## Ta₄GaAlC₂ (112̄0) surface [P6̄m2], d_slab = 7.7 Å
DFT (r2SCAN) results
work function: 3.9 eV

## Y₇Pt₃ [P6₃mc], neutral Y vacancy (site 3 of 3), 40-atom simulation cell, Pt-rich chemical potentials
PET-OMAD-S (machine-learned potential) results
formation energy: 0.6 eV

## HfNb₃O₆ [R3̄], Br substitutional on O (3-fold site), 1-in-24 replacement
hybrid DFT (HSE06) results
substitution energy: 5.1 eV

## Ga₂B₃N₅ [Cm], neutral N vacancy (site 5 of 5), 30-atom simulation cell, with respect to the elemental phases
DFT-PBEsol results
formation energy: 4.7 eV

## Pd₄CuIn₃ [P4/mmm]
DFT (r2SCAN) results
lattice constant a: 3.221 Å
lattice constant c: 12.66 Å
density: 10.54 g/cm³
mean distance to the nearest neighbour: 2.754 Å
mean distance from Cu to its 14 nearest neighbours: 2.871 Å

## CaScSb [I4/mmm], neutral Sc vacancy, 30-atom host supercell
DFT (r2SCAN) results
density of states within about 0.4 eV of the Fermi level: 0.798 states/eV per atom

## Ga₃AlN₃As [Pm]
EV93 results
density of states within about 0.4 eV of the Fermi level: 0.041 states/eV per atom

## ZrTiGe4O12 [C2]
hybrid DFT (HSE06) results
computed widest gap near the Fermi level: 5.296 eV
computed gap between filled and empty levels: 5.296 eV